Computed values

formula & system & functional & remark & overall reaction energy, normalised to the number of atoms removed [eV] \\
\hline
amorphous AlF3 & reaction Al* + 3 F* + 2 SiBr4(g) → Al vacancy + AlFBr2(g) + 2 SiFBr3(g) at a top Al atom (originally bonded to 5 F), 1.39 nm² cell & HSE06-D3(BJ)//r²SCAN+rVV10 & r2SCAN+rVV10 missed its lab check on which materials etch; one site of one small amorphous model & 3.39 \\
LaF$_3$(0001) surface & reaction La* + 3 F* + 2 CH3COOH(g) → La vacancy + LaF(CH3COO)2(g) + 2 HF(g) at a top La atom (originally bonded to 9 F), 1.33 nm² cell & HSE06-D3(BJ)//r²SCAN+rVV10 & r2SCAN+rVV10 missed its lab check on which materials etch & 5.50 \\
(0001) surface of fluorinated α-Al$_2$O$_3$, 15.3 F atoms/nm² & reaction Al* + 3 F* + 2 Sn(acac)2(g) → Al vacancy + AlF(acac)2(g) + 2 SnF(acac)(g) at a top Al atom (originally bonded to 3 O and 3 F), 1.37 nm² cell & RPBE//r²SCAN+rVV10 & r2SCAN+rVV10 missed its lab check on which materials etch & 0.80 \\
β-ZrF4(100) & reaction Zr* + 4 F* + 2 Sn(acac)2(g) → Zr vacancy + ZrF2(acac)2(g) + 2 SnF(acac)(g) at a top Zr atom (originally bonded to 6 F), 1.54 nm² cell & rev-vdW-DF2//r²SCAN+rVV10 & r2SCAN+rVV10 missed its lab check on which materials etch & 1.80 \\